Simulation summary

cubic YbPdAu4 (F-43m) / MS1 (remark: doubtful) / density of states within about 0.2 eV of the Fermi level: 0.213 states/eV per atom
SrAlSi (P4/nmm) / rSCAN / density of states within about 0.2 eV of the Fermi level: 0.621 states/eV per atom
orthorhombic AgSbSn (Amm2) / OFR2 / density of states within about 0.2 eV of the Fermi level: 0.379 states/eV per atom / mean Fermi velocity: 9.587 10⁵ m/s
tetragonal TiNb2Cr (P4/mmm), on the lattice of TiV2Cr / DFT (r2SCAN) / density of states within about 0.2 eV of the Fermi level: 1.091 states/eV per atom / mean Fermi velocity: 4.471 10⁵ m/s
1T-ZrTe2 (P-3m1), +1% uniaxial strain along [11-20] / DFT (r2SCAN) / density of states within about 0.2 eV of the Fermi level: 0.209 states/eV per atom / mean Fermi velocity: 3.822 10⁵ m/s
rhombohedral In5AsSb4 (R3m) / DFT (r2SCAN) / density of states within about 0.2 eV of the Fermi level: 0.038 states/eV per atom
trigonal Ag3AuSn2 (P-3m1), on the lattice of Pd3AuSn2 / DFT (r2SCAN) / density of states within about 0.2 eV of the Fermi level: 0.322 states/eV per atom / Drude plasma energy (mean over directions): 7.185 eV / Drude plasma energy (in the basal plane): 7.054 eV / Drude plasma energy (along c): 7.441 eV / resistivity times mean free path, ρλ (mean over directions): 10.21 10⁻¹⁶ Ω m² / resistivity times mean free path, ρλ (in the basal plane): 10.63 10⁻¹⁶ Ω m²
hexagonal ZrNbC (P-62m) / hybrid DFT (HSE06) / density of states within about 0.2 eV of the Fermi level: 0.631 states/eV per atom
Ca2AuCuP2 (P-6m2), +1% biaxial strain in the (10-10) plane / DFT (r2SCAN) / density of states within about 0.2 eV of the Fermi level: 0.182 states/eV per atom / energy relative to the unstrained cell: 1.711 meV/atom / mean in-plane stress, positive in tension: 1.389 GPa
hexagonal BaAu2 (P6/mmm), on the lattice of BaCu2 / MS-B86bl / density of states within about 0.2 eV of the Fermi level: 0.453 states/eV per atom / mean Fermi velocity: 5.822 10⁵ m/s
L10 AuCu (P4/mmm), -0.8% uniaxial strain along [001] / WC / density of states within about 0.2 eV of the Fermi level: 0.298 states/eV per atom
tetragonal LaRu2P2 (I4/mmm) / WC / density of states within about 0.2 eV of the Fermi level: 0.560 states/eV per atom
rhombohedral TiV2TaC4 (R3m) / DFT (r2SCAN) / density of states within about 0.2 eV of the Fermi level: 0.420 states/eV per atom
cubic Ca6Mg2O (Fm-3m) / DFT (LDA) / density of states within about 0.2 eV of the Fermi level: 0.899 states/eV per atom
WNi3Zn2 (P4/mmm) / hybrid DFT (HSE06) / density of states within about 0.2 eV of the Fermi level: 0.388 states/eV per atom / shear modulus (Hill average): 90.26 GPa / Young's modulus (Hill average): 232.9 GPa / elastic constant C11: 340.8 GPa / elastic constant C12: 102.4 GPa / elastic constant C13: 141.3 GPa
cubic TaZrMn4 (F-43m), on the lattice of HfZrMn4 / AM05 / density of states within about 0.2 eV of the Fermi level: 1.271 states/eV per atom / spin polarisation near the Fermi level: 24.33 % / largest spin moment on one atom: 0.850 μB
In2BNP2 (Cm) / revTPSS / density of states within about 0.2 eV of the Fermi level: 0.051 states/eV per atom
tetragonal Lu2PdAg (P4/mmm) / hybrid DFT (HSE06) / density of states within about 0.2 eV of the Fermi level: 0.544 states/eV per atom / mean Fermi velocity: 6.746 10⁵ m/s
orthorhombic VIr3 (Pmmn) / TPSS / density of states within about 0.2 eV of the Fermi level: 0.576 states/eV per atom
WMoN (P4/nmm) / optB88-vdW / density of states within about 0.2 eV of the Fermi level: 0.430 states/eV per atom
monoclinic Ge4Si3C (Pm), -2.4% biaxial strain in the (100) plane / DFT (r2SCAN) / density of states within about 0.2 eV of the Fermi level: 0.113 states/eV per atom / energy relative to the unstrained cell: 14.94 meV/atom / mean in-plane stress, positive in tension: -5.487 GPa
rhombohedral SrCu4Sb2 (R-3m), on the lattice of SrCu4As2 / r²SCAN+SOC / density of states within about 0.2 eV of the Fermi level: 0.276 states/eV per atom
tetragonal Ti3RhNi2 (P4/mmm) / AM05 / density of states within about 0.2 eV of the Fermi level: 1.263 states/eV per atom
tetragonal BaMgIn3 (I-4m2), +1% biaxial strain in the (001) plane, other dimensions held / hybrid DFT (HSE06) / density of states within about 0.2 eV of the Fermi level: 0.279 states/eV per atom / energy relative to the unstrained cell: 1.673 meV/atom / mean in-plane stress, positive in tension: 0.837 GPa